DFT results

At the DFT (r2SCAN) level, MnNi2PdPt (P21/m) shows a Mn 3d PDOS per atom integrated over occupied states of 5.5, an EF-referenced center of mass of the occupied Mn 3d partial DOS of -2.76 eV, a Ni 3d PDOS per atom integrated over occupied states of 8.8, an EF-referenced center of mass of the occupied Ni 3d partial DOS of -1.96 eV, a Pd 4d PDOS per atom integrated over occupied states of 9.3 and an EF-referenced center of mass of the occupied Pd 4d partial DOS of -3.16 eV.
According to DFT (r2SCAN), LaRhZnSi2 (I-4m2) has a La 5d PDOS per atom integrated over occupied states of 2.4, an EF-referenced center of mass of the occupied La 5d partial DOS of -2.67 eV, a La 4f PDOS per atom integrated over occupied states of 0.2, an EF-referenced center of mass of the occupied La 4f partial DOS of -1.95 eV, a Rh 4d PDOS per atom integrated over occupied states of 8.5 and an EF-referenced center of mass of the occupied Rh 4d partial DOS of -2.55 eV.
According to DFT (r2SCAN), CaCo₃Ge₂ (P6/mmm, #191) has a Co 3d PDOS per atom integrated over occupied states of 8.0, an EF-referenced center of mass of the occupied Co 3d partial DOS of -2.02 eV, a Ge 4s PDOS per atom integrated over occupied states of 1.5, an EF-referenced center of mass of the occupied Ge 4s partial DOS of -9.50 eV, a Ge 4p PDOS per atom integrated over occupied states of 3.2 and an EF-referenced center of mass of the occupied Ge 4p partial DOS of -3.93 eV.
At the DFT (r2SCAN) level, Rh6PtGa (C2/m) shows a Ga 4p PDOS per atom integrated over occupied states of 2.2 and an EF-referenced center of mass of the occupied Ga 4p partial DOS of -4.15 eV.
According to r2SCAN+rVV10, C₂₄H₁₈N₆O₂ (P1̄, #2) has a N 2p PDOS per atom integrated over occupied states of 3.5 and an occupied N 2p band center relative to the valence band maximum of -4.60 eV.
At the r2SCAN+rVV10 level, Sr₂RhPt₃Bi₄ (P4̄m2, #115) shows a Rh 4d PDOS per atom integrated over occupied states of 8.6, an EF-referenced center of mass of the occupied Rh 4d partial DOS of -1.93 eV, a Pt 5d PDOS per atom integrated over occupied states of 9.2, an EF-referenced center of mass of the occupied Pt 5d partial DOS of -3.31 eV, a Bi 6s PDOS per atom integrated over occupied states of 1.8 and an EF-referenced center of mass of the occupied Bi 6s partial DOS of -11.45 eV.
According to DFT (r2SCAN), Zr2Mo3Ge4 (P21/c) has a Ge 4p PDOS per atom integrated over occupied states of 2.8 and an EF-referenced center of mass of the occupied Ge 4p partial DOS of -4.07 eV.
At the r2SCAN+rVV10 level, CuC2O2N2H10Cl2 (P-1) shows a C 2p PDOS per atom integrated over occupied states of 3.0, an occupied C 2p band center relative to the valence band maximum of -5.56 eV, an O 2p PDOS per atom integrated over occupied states of 4.1, an occupied O 2p band center relative to the valence band maximum of -4.35 eV, a Cl 3p PDOS per atom integrated over occupied states of 5.6 and an occupied Cl 3p band center relative to the valence band maximum of -1.95 eV.